Calculated properties

- Ca6Nb10C15 (space group Im-3m): r²SCAN density ρ 5.69 g/cm^3, energy relative to competing phases 261 meV/atom, E_coh 6.42 eV/atom, density of states at the Fermi level 0.21 per eV per atom
- Ca8As2S5 (space group I4/mmm): r²SCAN density ρ 2.68 g/cm^3, energy relative to competing phases 128 meV/atom, E_coh 4.45 eV/atom, density of states at the Fermi level 0.04 per eV per atom
- LuMg2 (space group Cmcm): r²SCAN density ρ 5.02 g/cm^3, energy relative to competing phases 29 meV/atom, E_coh 2.60 eV/atom, density of states at the Fermi level 0.55 per eV per atom
- Li2ZnGe5 (space group I-42d): r2SCAN+rVV10 density ρ 4.78 g/cm^3, energy relative to competing phases 41 meV/atom, E_coh 3.30 eV/atom
- Ta17Se3S4 (space group C2/m): r2SCAN+rVV10 density ρ 13.46 g/cm^3, energy relative to competing phases 58 meV/atom, E_coh 7.28 eV/atom, density of states at the Fermi level 0.52 per eV per atom
- CrMn4Si2 (space group P4/nmm): r²SCAN density ρ 6.05 g/cm^3, energy relative to competing phases 69 meV/atom, E_coh 3.91 eV/atom, density of states at the Fermi level 0.51 per eV per atom
- TiMnSn4 (space group P6_222): r²SCAN density ρ 7.33 g/cm^3, energy relative to competing phases 36 meV/atom, E_coh 3.60 eV/atom, density of states at the Fermi level 0.43 per eV per atom
- Dy3(SeO3)4F (space group P6_3mc): r²SCAN density ρ 5.36 g/cm^3, energy relative to competing phases -6 meV/atom
- Ba2Pa2Hf2N7 (space group P-4m2): r2SCAN+rVV10 density ρ 8.96 g/cm^3, energy relative to competing phases 83 meV/atom, E_coh 6.68 eV/atom
- TlBa2InO5 (space group Ima2): r²SCAN density ρ 7.19 g/cm^3, energy relative to competing phases -20 meV/atom, E_coh 4.59 eV/atom
- SrLa7Zr6N14 (space group R-3): r²SCAN density ρ 7.08 g/cm^3, energy relative to competing phases 38 meV/atom, E_coh 6.32 eV/atom, density of states at the Fermi level 0.22 per eV per atom
- wolframite-type GaTaO4: r²SCAN density ρ 8.22 g/cm^3, energy relative to competing phases -15 meV/atom, E_coh 6.38 eV/atom
- HfP2O7 (space group P2_1/c): r2SCAN+rVV10 density ρ 3.96 g/cm^3, E_coh 6.26 eV/atom [experiment: HfP2O7 (Pa-3): density = 4.278 g/cm³ (X-ray)]
- InSe (space group R-3m): r²SCAN density ρ 4.76 g/cm^3, energy relative to competing phases 14 meV/atom, E_coh 3.13 eV/atom [experiment: InSe (phase not stated): density = 5560 kg/m³]
- Cs7O2Te (space group I4/mmm): r2SCAN+rVV10 density ρ 3.62 g/cm^3, energy relative to competing phases 50 meV/atom, E_coh 2.45 eV/atom, density of states at the Fermi level 0.15 per eV per atom
- Ce8BiTh3O24 (space group P3m1): r²SCAN density ρ 8.06 g/cm^3, energy relative to competing phases 33 meV/atom, E_coh 6.92 eV/atom